We ran PBE on YAlO₃ (space group Imma) and found that its CBM effective mass is 0.81 m_0.
When Ba₂OsGaO₆ (space group Fm3̄m) is calculated with PBEsol (remark: not the ground state), the polycrystalline shear modulus in the Voigt-Reuss-Hill approximation is 87.07 GPa, the isotropic Young's modulus in the Voigt–Reuss–Hill (VRH) scheme is 223.1 GPa, the elastic stiffness constant C11 is 258.6 GPa, the elastic stiffness constant C12 is 125.9 GPa, the elastic stiffness constant C44 is 104.5 GPa and the maximum spin magnetic moment on a single atom is 1.227 Bohr magnetons.
We ran SevenNet-0 (machine-learned potential) on GaPN₂O (space group Cm) (biaxial ε∥ = +3%, (001) plane) and found that its energy difference ΔE with respect to the unstrained lattice is 20.49 meV atom⁻¹ and its ⟨σ∥⟩ (tension positive) is 8.355 GPa.
When alpha-LiAlO₂ (space group R3̄m) (biaxial ε∥ = -2.4%, (0001) plane) is calculated with PBEsol, the total (electronic + ionic) dielectric constant is 10.0.
We ran PBEsol on Y₂Sc₄InN₇ (space group I4mm) (remark: without LO-TO splitting) and found that its highest phonon wavenumber at q = 0 (without LO–TO splitting) is 641 cm^-1.
We ran PBE on K₂NaAsCl₆ (space group Fm3̄m) and found that its cell volume per atom is 28.2 Å³/atom.
When SnHfSi₂Se₈ (space group Pmmm) is calculated with SevenNet-0 (machine-learned potential) (remark: doubtful: it relaxed to a cell whose proportions differ from the given one's by over 8%), the formation energy per atom is -0.34 eV atom⁻¹.
We ran PBE+D3(BJ) on ZrWMo₂S₈ (space group Pmm2) and found that its longest S bond length in the first coordination shell is 2.557 Å.
We ran LDA on Mn₂HfTiO₆ (space group R3) (biaxial ε∥ = -1%, (0001) plane) and found that its maximum spin magnetic moment on a single atom is 3.978 Bohr magnetons, its energy difference ΔE with respect to the unstrained lattice is 1.948 meV atom⁻¹ and its ⟨σ∥⟩ (tension positive) is -2.698 GPa.
We ran GLLB-SC on CdZn₂Se₃ (space group P3m1) (uniaxially strained by +1.5% along [112̄0], zero transverse strain) and found that its reciprocal of the direction-averaged inverse hole effective mass is 0.347 m_0.
We ran PBEsol on PbTe₂O₅ (space group P2₁/c) and found that its calculated electronic band gap is 2.61 eV.
When NiMn₂Se₄ (space group Fd3̄m) (ε_[001] = +0.75%, uniaxial) is calculated with PBE (remark: doubtful), the density ρ is 5.899 g/cm3, the mean distance to the closest neighbouring atom is 2.378 Å, the minimum first-shell distance around Mn is 2.518 Å, the longest Mn bond length in the first coordination shell is 2.527 Å and the avg. transverse strain εT is -0.207 %.
We ran LDA on RuIr₂ (space group Amm2) and found that its near-Fermi-level density of states (DOS, window half-width ≈ 0.2 eV) is 0.990 states/eV per atom.
We ran PBE on YSc (space group P6̄m2) and found that its cell volume per atom is 28.7 Å³/atom.
We ran PBE+D3(BJ) on W₂MoVS₈ (space group Pmm2) and found that its cell volume per atom is 17.1 Å³/atom.
In the lab, unstrained MnSi (B20, P213) shows an ordered moment of 0.4 μB (for Mn, approximate, helical ordered state). When B20 MnSi (space group P2₁3) (ε_[111] = -0.8%, uniaxial) is calculated with r2SCAN (remark: doubtful: the run may have ended in a false, metastable or unconverged electronic or spin state), the near-Fermi-level density of states (DOS, window half-width ≈ 0.2 eV) is 0.562 states/eV per atom, the degree of spin polarisation around EF is 8.64 % and the maximum spin magnetic moment on a single atom is 2.038 Bohr magnetons.
When Nb₂Se₅ (space group I4/mmm) (under 6 GPa) is calculated with SCAN, the near-Fermi-level density of states (DOS, window half-width ≈ 0.2 eV) is 0.653 states/eV per atom.
When Co₃Au₃Sn₂ (space group Amm2) (ε_[100] = -2%, uniaxial) is calculated with PBEsol, the net spin moment is 0.51 μ_B/atom.
When AlB₂N₂P (space group Cm) (ε_[001] = -1.5%, uniaxial) is calculated with r2SCAN, the calculated electronic band gap is 0.90 eV.
We ran PBEsol on a two-dimensional crystal of SnAsSe₃ (+4.8% in-plane uniaxial strain perpendicular to the shortest lattice vector) and found that its electron affinity is 4.58 eV.
We ran LDA on SnGe₃Se₄ (space group Pm) (ε_[100] = -1%, uniaxial) (remark: doubtful) and found that its reciprocal of the direction-averaged inverse hole effective mass is 0.369 m_0.
We ran Stillinger-Weber (force field) on Cd₂SSe (space group P3m1) (biaxial ε∥ = -1%, (0001) plane) and found that its energy difference ΔE with respect to the unstrained lattice is 2.083 meV atom⁻¹ and its ⟨σ∥⟩ (tension positive) is -1.292 GPa.
When InBN₂ (space group P3m1) is calculated with PBEsol, the lowest optical phonon frequency at Γ (imaginary shown as negative) is 176.9 cm^-1.
When CaCdCo₄O₈ (space group F4̄3m) is calculated with PBE (remark: doubtful), the reciprocal of the direction-averaged inverse hole effective mass is 5.958 m_0.